compound & symmetry & functional & result \\
\hline
Ni3PtSi4 & P2_1/m & DFT-r2SCAN & product of λ and the phonons' mean square energy in r2SCAN 195 meV²; logarithmic mean energy of the phonons that couple 20.3 meV \\
Hf6CO & P-31c & DFT-r2SCAN & product of λ and the phonons' mean square energy in r2SCAN 98 meV²; logarithmic mean energy of the phonons that couple in r2SCAN 16.4 meV; thermodynamic critical field at 0 K 0 mT \\
ordered Hf0.5Zr0.5N & P6_3/mmc & DFT-r2SCAN & product of λ and the phonons' mean square energy in r2SCAN 216 meV²; logarithmic mean energy of the phonons that couple in r2SCAN 33.2 meV \\
HoB12 & Fm-3m & DFT-r2SCAN & product of λ and the phonons' mean square energy in r2SCAN 1091 meV²; logarithmic mean energy of the phonons that couple in r2SCAN 40.0 meV \\
Tm3S4 & Cmmm & DFT-r2SCAN & product of λ and the phonons' mean square energy in r2SCAN 125 meV²; logarithmic mean energy of the phonons that couple 17.0 meV \\